rhombohedral Al1 Fe3 Li4 O8 (R-3m) | r²SCAN+U | formation energy: -2.19 eV/atom